First-principles data

Formula; Symmetry; Method; Result
KLi2(OH)3; P21/m; r2SCAN+rVV10; "mean on site force constant (K) 42 N/m; mean on site force constant (Li) 98 N/m; mean on site force constant (O) 335 N/m; mean on site force constant (H) 269 N/m"
C2H5LiS; No. 14; r2SCAN+rVV10; "mean on site force constant (Li) 62 N/m; mean on site force constant (C) 616 N/m; mean on site force constant (H) 213 N/m; mean on site force constant (S) 301 N/m"
melilite-type Sr2MnGe2O7; -; r2SCAN+U; "mean on site force constant (Sr) 92 N/m; mean on site force constant (Mn) 194 N/m; mean on site force constant (Ge) 601 N/m; mean on site force constant (O) 232 N/m"
NdBi2O4Br; No. 123; DFT (r2SCAN); "mean on site force constant (Nd) 201 N/m; mean on site force constant (Bi) 198 N/m; mean on site force constant (O) 145 N/m; mean on site force constant (Br) 32 N/m"